1. SnAg₂Te₂S (Cmc2₁, No. 36): G0W0 with spin-orbit coupling theoretical band gap 0.44 eV
2. rock-salt PbTe (Fm-3m, No. 225): r²SCAN G 26 GPa, E 65 GPa [experimental value: shear modulus = 22.6 GPa, Young's modulus = 56.9 GPa]
3. AlIn₂Li₃Te₆ (I-42d, No. 122): the study of doping limits (r2SCAN+rVV10, against HSE06's band edges) n-type doping limit (E_CBM − E_F) 0.63 eV
4. BP (P6₃mc, No. 186): HSE06 formation energy per atom -0.49 eV atom⁻¹ [experimental value: BP (cubic, F-43m): formation enthalpy = -27.6 kcal/mol (298 K)]